Computed values

With DFT-PBE, we obtain for Ag3Au (Cmmm) (under +3.6% shear between [010] and [100]) a calculated band gap of 0.0 eV.

With DFT-PBE, we obtain for PtIrSi2 (P2_1/m) ((001)-plane biaxial strain: -3.6%, cell clamped out of plane) a density of states within about 0.2 eV of the Fermi level of 0.125 states/eV per atom, an energy relative to the unstrained cell of 63.77 meV/atom and a mean in-plane stress, positive in tension of -20.77 GPa.

Calculations on GaAl2InO6 (R3) (biaxially strained by +1% in the (0001) plane) with DFT-PBE (remark: without LO-TO splitting) yield a highest zone-center phonon frequency of 657 cm-1.

With DFT (r2SCAN), we obtain for Pt2Ge (Pnma) (on the lattice of Co2Ge) a calculated band gap of 0.0 eV.

With PBE+D3(BJ), we obtain for LiSbO2 (P3m1) (at 1 GPa) (remark: doubtful) a lattice constant c of 4.595 Å.

Calculations on a sheet of SnW2S3Se3 with DFT (r2SCAN) (remark: doubtful) yield a work function of 5.7 eV.

With DFT (LDA), we obtain for a 2D slab of ordered SnS1.25Se0.75 (uniaxial strain of +1% in the sheet plane, transverse to the shortest primitive vector) an energy relative to the unstrained cell of 0.699 meV/atom and a uniaxial stress, positive in tension of 0.681 N/m.

With revTPSS, we obtain for NiAs-type manganese telluride (remark: doubtful: the gap is so narrow that the bands may be crossed or inverted) a calculated smallest direct gap of 0.563 eV. In experiments on it, the smallest direct gap is 1.3 eV (NiAs type, approximate).

Calculations on ScInGaN3 (P3m1) (-0.8% biaxial strain in the (10-10) plane) with hybrid DFT (HSE06) yield a calculated band gap of 2.9 eV.

Calculations on titanium dioxide (P3_221) (-0.8% uniaxial deformation along [1-100]) with DFT-PBEsol yield a mean electron effective mass of 1.15 m_e. Experiment gives unstrained TiO2 (anatase, I41/amd) an electron mass of 1 m_e (approximate).

With SevenNet-0 (machine-learned potential), we obtain for Al3PAsSb (Imm2) (remark: without LO-TO splitting) a highest zone-center phonon frequency of 377 cm-1.

Calculations on a 2D slab of cerium tritelluride (+1% in-plane biaxial strain) with DFT (LDA) yield a mean distance to the nearest neighbour of 3.147 Å, a height between the outermost atoms of 8.842 Å, a shortest distance from Te to its first shell of neighbours of 3.093 Å and a longest distance from Te to its first shell of neighbours of 3.241 Å.

Calculations on Mg3Al2N4 (C2/c) (+3% uniaxial strain along [001]) with DFT-PBE yield a longest distance from Al to its first shell of neighbours of 1.944 Å and a mean transverse strain of -0.734 %.

With DFT-PBEsol, we obtain for Cd2MgSe3 (P2_1) (uniaxial ε_[010] = +1%, ε⊥ = 0) (remark: doubtful: it relaxed to a cell whose proportions differ from the given one's by over 8%) a hole mass (harmonic mean over directions) of 0.313 m_e, an energy relative to the unstrained cell of 0.602 meV/atom and a uniaxial stress, positive in tension of 0.697 GPa.

With DFT-PBEsol, we obtain for Cs2Pb2Br3Cl3 (R-3m) a lattice constant a of 8.115 Å, a lattice constant c of 19.87 Å, a density of 4.512 g/cm³, a mean distance to the nearest neighbour of 3.094 Å, a shortest distance from Pb to its first shell of neighbours of 2.806 Å and a longest distance from Pb to its first shell of neighbours of 2.934 Å.

With DFT-PBE, we obtain for strontium titanate (P6_3/mmc) (biaxially strained by +2.4% in the (0001) plane) a hole mass (harmonic mean over directions) of 1.483 m_e.

Calculations on PtZrS4 (P2/c) with PBE+D3(BJ) yield a lowest optical phonon at the zone centre (negative if imaginary) of -41.72 cm⁻¹.

With EAM (force field), we obtain for Ag5Zr (F-43m) (remark: without LO-TO splitting) a highest zone-center phonon frequency of 279 cm-1.

Calculations on Pb4SSeTe2 (Pmm2) (+1.6% biaxial strain in the (001) plane) with hybrid DFT (HSE06) (remark: doubtful: the step to a band edge, which was taken from another method's bands, may not hold here) yield a calculated band gap of 1.0 eV.

With SevenNet-0 (machine-learned potential), we obtain for Fe3CoNi2 (P4/mmm) (+2% biaxial strain in the (001) plane) an energy relative to the unstrained cell of 3.896 meV/atom and a mean in-plane stress, positive in tension of 2.524 GPa.

Calculations on BiCsF4 (R-3m) (under +2.25% shear between [0001] and [1-100]) with WC yield a calculated smallest direct gap of 4.565 eV.

Calculations on W3MoSe4Te4 (Pmm2) (-3% uniaxial strain along [001]) with PET-OMat-S+D3(BJ) (machine-learned potential) yield an energy relative to the unstrained cell of 8.431 meV/atom and a uniaxial stress, positive in tension of -4.155 GPa.

With MS2, we obtain for Al2ScP3 (P-6m2) a density of states within about 0.2 eV of the Fermi level of 0.145 states/eV per atom.

With DFT-PBEsol, we obtain for MoHfN (P3m1) a lattice constant a of 3.126 Å, a lattice constant c of 4.760 Å, a density of 11.89 g/cm³ and a mean distance to the nearest neighbour of 2.143 Å.